Calculated properties

* BaCaSnBiO6 (No. 216), at 6 GPa: TPSS density of states N(E) averaged over approximately EF ± 0.2 eV 0.106 states/eV per atom
* AgCd (No. 221), +0.75% biaxial strain in the (001) plane: r2SCAN density of states N(E) averaged over approximately EF ± 0.2 eV 0.250 states/eV per atom, average Fermi velocity 15.64 10⁵ m/s, strain energy per atom 0.729 meV per atom, average in-plane stress (tensile positive) 0.671 GPa
* MnFePtNi (No. 99), at 6 GPa: rSCAN (remark: not the ground state) density of states N(E) averaged over approximately EF ± 0.2 eV 0.773 states/eV per atom, average Fermi velocity 3.011 10⁵ m/s, near-EF spin polarization -65.17 %, max. atomic spin moment ms 3.788 μB
* Pd2Cd (No. 194): LDA density of states N(E) averaged over approximately EF ± 0.2 eV 0.342 states/eV per atom
* Pd2Au3CuIn3 (No. 189), at 5 GPa: HSE06 density of states N(E) averaged over approximately EF ± 0.2 eV 0.239 states/eV per atom
* Hf3Te2 (No. 139), +1.5% uniaxial strain along [100]: optB88-vdW density of states N(E) averaged over approximately EF ± 0.2 eV 0.466 states/eV per atom
* Zr5Fe (No. 12): SG4 density of states N(E) averaged over approximately EF ± 0.2 eV 1.165 states/eV per atom
* RuCu3Al3 (No. 160), +2% uniaxial strain along [11-20]: PBEsol density of states N(E) averaged over approximately EF ± 0.2 eV 0.536 states/eV per atom, strain energy per atom 1.483 meV per atom, uniaxial stress (+ tensile, − compressive) 1.824 GPa
* SrEuAu4Sn4 (P4mm): LDA+U+SOC (remark: doubtful: the k-mesh, or the interpolation on it, may be too coarse) density of states N(E) averaged over approximately EF ± 0.2 eV 0.410 states/eV per atom
* MgCuAgZn6 (No. 8), +0.75% biaxial strain in the (010) plane: r2SCAN density of states N(E) averaged over approximately EF ± 0.2 eV 0.251 states/eV per atom, strain energy per atom 0.746 meV per atom, average in-plane stress (tensile positive) 0.948 GPa
* WC2 (No. 166), on the lattice of WB2: WC density of states N(E) averaged over approximately EF ± 0.2 eV 0.352 states/eV per atom, average Fermi velocity 7.270 10⁵ m/s
* Mg2Y3Sn (P-3m1): r2SCAN+rVV10 density of states N(E) averaged over approximately EF ± 0.2 eV 0.597 states/eV per atom